First-principles data

When Sc$_{2}$ZrAs$_{2}$ (P4/mbm) is calculated with r²SCAN, the EFG V$_{zz}$ (Sc) is 1.02 ×10²¹ V/m², the asymmetry parameter of the electric field gradient at Sc is 0.29, the magnitude of the Sc quadrupole coupling constant is 5.43 MHz, the highest Sc NQR frequency is 1.15 MHz, the EFG V$_{zz}$ (Zr) is -3.83 ×10²¹ V/m² and the asymmetry parameter of the electric field gradient at Zr is 0.00.
We ran r²SCAN on La$_{14}$YSc (P4/mmm) and found that its EFG V$_{zz}$ (Y) is -0.72 ×10²¹ V/m², its asymmetry parameter of the electric field gradient at Y is 0.00, its EFG V$_{zz}$ (Sc) is -0.61 ×10²¹ V/m², its asymmetry parameter of the electric field gradient at Sc is 0.00, its magnitude of the Sc quadrupole coupling constant is 3.23 MHz and its highest Sc NQR frequency is 0.693 MHz.
We ran r²SCAN on LaIn$_{2}$Ga (P4/mmm) and found that its EFG V$_{zz}$ (La) is 3.34 ×10²¹ V/m², its asymmetry parameter of the electric field gradient at La is 0.00, its magnitude of the La quadrupole coupling constant is 16.6 MHz, its highest La NQR frequency is 3.56 MHz, its EFG V$_{zz}$ (In) is 10.8 ×10²¹ V/m² and its asymmetry parameter of the electric field gradient at In is 0.25.
When Ba(NH$_{3}$)$_{2}$(BH$_{4}$)$_{2}$ (Pnc2) is calculated with r²SCAN+rVV10, the EFG V$_{zz}$ (Ba) is 10.8 ×10²¹ V/m², the asymmetry parameter of the electric field gradient at Ba is 0.69, the magnitude of the Ba quadrupole coupling constant is 61.7 MHz, the highest Ba NQR frequency is 33.2 MHz, the EFG V$_{zz}$ (B) is -0.192 ×10²¹ V/m² and the asymmetry parameter of the electric field gradient at B is 0.98.
When Ba$_{2}$Pd$_{6}$AlB (R-3m) is calculated with r²SCAN, the EFG V$_{zz}$ (B) is -0.01 ×10²¹ V/m².
When Sc2Zr2BiAs (I4mm) is calculated with r²SCAN, the EFG V$_{zz}$ (Zr) is 1.77 ×10²¹ V/m², the asymmetry parameter of the electric field gradient at Zr is 0.67, the magnitude of the Zr quadrupole coupling constant is 7.55 MHz, the highest Zr NQR frequency is 2.11 MHz, the EFG V$_{zz}$ (Bi) is 8.16 ×10²¹ V/m² and the asymmetry parameter of the electric field gradient at Bi is 0.00.
We ran r²SCAN on ZnWO$_{3}$F$_{2}$ (Cmcm) and found that its EFG V$_{zz}$ (Zn) is -10.9 ×10²¹ V/m², its asymmetry parameter of the electric field gradient at Zn is 0.53, its magnitude of the Zn quadrupole coupling constant is 32.3 MHz, its highest Zn NQR frequency is 9.22 MHz, its EFG V$_{zz}$ (W) is -14.7 ×10²¹ V/m² and its asymmetry parameter of the electric field gradient at W is 0.83.
We ran r²SCAN+rVV10 on RbSnSeS$_{2}$ (P-1) and found that its EFG V$_{zz}$ (Se) is 49.1 ×10²¹ V/m² and its asymmetry parameter of the electric field gradient at Se is 0.98.
We ran r²SCAN on LaMgPt$_{2}$Ga$_{2}$ (P-3m1) and found that its EFG V$_{zz}$ (La) is -8.51 ×10²¹ V/m², its asymmetry parameter of the electric field gradient at La is 0.00, its magnitude of the La quadrupole coupling constant is 42.4 MHz, its highest La NQR frequency is 9.08 MHz, its EFG V$_{zz}$ (Mg) is 0.46 ×10²¹ V/m² and its asymmetry parameter of the electric field gradient at Mg is 0.00.
We ran r²SCAN on CsK$_{4}$GaO$_{4}$ (Pbca) and found that its EFG V$_{zz}$ (Cs) is -16.9 ×10²¹ V/m², its asymmetry parameter of the electric field gradient at Cs is 0.84, its magnitude of the Cs quadrupole coupling constant is 1.40 MHz, its highest Cs NQR frequency is 0.278 MHz, its EFG V$_{zz}$ (Ga) is 0.56 ×10²¹ V/m² and its asymmetry parameter of the electric field gradient at Ga is 0.82.
When BaAgScSe$_{2}$S (Cmcm) is calculated with r²SCAN, the EFG V$_{zz}$ (Ag) is 0.67 ×10²¹ V/m², the asymmetry parameter of the electric field gradient at Ag is 0.94, the EFG V$_{zz}$ (Ba) is 3.10 ×10²¹ V/m², the asymmetry parameter of the electric field gradient at Ba is 0.08, the magnitude of the Ba quadrupole coupling constant is 17.7 MHz and the highest Ba NQR frequency is 8.87 MHz.
When Ti6Mn5Fe (Immm) is calculated with r²SCAN, the EFG V$_{zz}$ (Fe) is -0.13 ×10²¹ V/m² and the asymmetry parameter of the electric field gradient at Fe is 0.16.